MnP-type PdSi, indium incorporated on the palladium sublattice, substitution level 1/16 by MACE-MPA-0 (machine-learned potential) → substitution energy 2.43 eV
K2TeS3 (space group P21/c, No. 14), selenium incorporated on the tellurium sublattice, substitution level 1/4 by r²SCAN → substitution energy 0.66 eV
TaSi2 (space group P3112, No. 151), gallium incorporated on the tantalum sublattice, substitution level 1/9 by HSE (remark: doubtful: it includes the strain energy of another functional's geometry) → substitution energy 4.47 eV
Li4Ca3Si2N6 (space group C2/m), P substituting for N (4-fold site), 1 in 12 by GGA-PBEsol → substitution energy 1.68 eV
Sn3Ni10 (space group P63/m, No. 176), antimony incorporated on the tin sublattice, substitution level 1/6 by r²SCAN → substitution energy 0.03 eV
V2CsS2O (space group P4/mmm, No. 123), manganese incorporated on the vanadium sublattice, substitution level 1/8 by GGA-PBEsol → substitution energy 1.24 eV
tetragonal scheelite BiVO4 (space group I41/a), Ag substituting for Bi, 1 in 4 by GGA-PBEsol → substitution energy 5.06 eV
Nb6RhAu (space group Pm-3), V substituting for Nb, 1 in 24 by PET-OMat-S (machine-learned potential) → substitution energy 0.23 eV
ZrYBa2O6 (space group C2/m, No. 12), chlorine incorporated on the oxygen sublattice (5-fold site), substitution level 1/18 by SevenNet-0 (machine-learned potential) → substitution energy -0.31 eV
AlGaAg6 (space group P4/mmm, No. 123), lithium incorporated on the silver sublattice (next to 8 Ag and 4 Ga), substitution level 1/24 by HSE → substitution energy -0.63 eV
Zn10Cu2Zr (space group P-1, No. 2), magnesium incorporated on the zinc sublattice (10-fold site), substitution level 1/20 by r²SCAN → substitution energy 0.53 eV
Sn7Co5 (space group I4mm, No. 107), iron incorporated on the cobalt sublattice (9-fold site), substitution level 1/15 by r²SCAN+rVV10 → substitution energy 0.82 eV